First-principles data

[r²SCAN] intermetallic Sr2Mg3Al in R-3m: average QTAIM charge of Sr = 1.19 e, average QTAIM charge of Mg = -0.02 e, average QTAIM charge of Al = -2.31 e
[r²SCAN] Na4U3HfN8 in R-3m: shortest U–N bond length = 2.24 angstrom, shortest Hf–N bond length = 2.25 angstrom, shortest Na–N bond length = 2.65 angstrom
[r²SCAN] hafnium aluminum boride Hf2AlB6 in P6/mmm: plasma frequency ωp = 5.45 eV, vF,rms = 8.65 ×10⁵ m/s, λ × ρ0 = 14.6 ×10⁻¹⁶ Ω m², ωp,min = 5.28 eV, max. plasma freq. = 5.54 eV, ρ × λ (best axis) = 14.2 ×10⁻¹⁶ Ω m²
[r²SCAN] intermetallic Ti8V2Ir in C2/m: E_f = -0.23 eV/atom
[r²SCAN] intermetallic Sr2Rh4Bi3 in Cmce: E_f = -0.42 eV/atom
[r2SCAN+rVV10] lanthanum bismuth telluride La4Bi3Te in I4/mmm: N(EF) with SOC = 0.31 per eV per atom
[r²SCAN] LuVO4 in P4/nbm: Lu 5d orbital occupancy per atom = 1.1, occupied Lu 5d band center relative to the valence band maximum = -3.44 eV, Lu 4f orbital occupancy per atom = 14, occupied Lu 4f band center relative to the valence band maximum = -2.17 eV, V 3d orbital occupancy per atom = 2.9, occupied V 3d band center relative to the valence band maximum = -3.72 eV
[r²SCAN] Tb2SnS5 in Pbam: average QTAIM charge of Tb = 1.96 e, average QTAIM charge of Sn = 1.70 e, average QTAIM charge of S = -1.13 e
[r²SCAN] potassium chromium plutonium oxide K2CrPu3O12 in C2/m: Js = 0.31 T
[r2SCAN+U] NaMnGe2O6 in C2/c: average spin moment ms per Mn site including the moments it induces = 4 μ_B
[r²SCAN] Gd(CO3)F in P-62m: E_f = -2.84 eV/atom
[r²SCAN] LaY3Sc in C2/c: Sc 3d orbital occupancy per atom = 1.7, occupied Sc 3d band center relative to the Fermi level = -0.79 eV
[r²SCAN] Hf3TiIn2C2 in P3m1: G-modulus = 101 GPa, Young's modulus E = 244 GPa, ν = 0.20, density ρ = 10.2 g/cm³, inverse volume compressibility = 137 GPa, universal anisotropy index A^U = 0.06
[r²SCAN] YPdP in P21/m: D(EF) = 0.11 per eV per atom
[r2SCAN+rVV10] RbBiSiS4 in P21/c: S 3p orbital occupancy per atom = 4.7, occupied S 3p band center relative to the valence band maximum = -1.92 eV
[r2SCAN+rVV10] Y2BiP in R-3m: second-order elastic constant C11 = 128 GPa, second-order elastic constant C12 = 38.7 GPa, second-order elastic constant C13 = 54.3 GPa, second-order elastic constant C33 = 124 GPa, second-order elastic constant C44 = 62.9 GPa, second-order elastic constant C14 = 18.5 GPa
[r²SCAN] RhCu7 in Fm-3m: CIELAB lightness = 87, CIELAB red-green coordinate a* = -2, b* coordinate in CIELAB colour space = 5, colour coordinate C* (CIELAB) = 5
[r²SCAN] LaFe2C2 in Fddd (remark: With all its spins parallel, the crystal lies 2.3 meV per spin above this order in r2SCAN, which is far less than in the model. So its spins don't follow the model, and none of these values can be relied on): antiferromagnetic ordering temperature = 219 K, mean-field ordering temperature = 302 K, TCW = -488 K, energy span of the magnon dispersion = 218 meV, max. magnon speed = 93 km s⁻¹, minimum spin-wave velocity = 57 km s⁻¹
[r²SCAN] ordered RuGe0.5Si0.5 in P4/mmm: CIELAB lightness = 71, CIELAB red-green coordinate a* = 2, b* coordinate in CIELAB colour space = -6, colour coordinate C* (CIELAB) = 7
[r²SCAN] intermetallic Sc2Ni3Rh3 in Pmmm: partial DOS of Sc 3d states at EF per eV and Sc atom = 0.37, partial DOS of Ni 3d states at EF per eV and Ni atom = 0.69, partial DOS of Rh 4d states at EF per eV and Rh atom = 0.76
[r²SCAN] Pt9Zn2Sb in P4/mmm: second-order elastic constant C11 = 310 GPa, second-order elastic constant C12 = 191 GPa, second-order elastic constant C13 = 186 GPa, second-order elastic constant C33 = 300 GPa, second-order elastic constant C44 = 78.4 GPa, second-order elastic constant C66 = 95.9 GPa
[r2SCAN+U] copper nickel oxide CuNi3O6 in Cmmm: shortest Ni–O bond length = 1.80 angstrom, shortest Cu–O bond length = 1.89 angstrom
[r2SCAN with spin–orbit coupling] K2ZnZr2F12·6H2O in P21/c: spin splitting of the valence band = 0.00 meV, valence-band spin-splitting constant = 0.00 eV Å, conduction-band spin splitting = 0.00 meV, conduction-band spin-splitting coefficient α = 0.00 eV Å
[r²SCAN] gallium orthotantalate (GaTaO4) in I41md: ratio of bulk to shear moduli (K/G) = 2.14, longitudinal wave speed cL = 6.87 km s⁻¹, sound velocity vT (shear mode) = 3.69 km s⁻¹, average speed of sound = 4.12 km s⁻¹, θD = 554 K, amorphous limit of the lattice thermal conductivity = 1.6 W/mK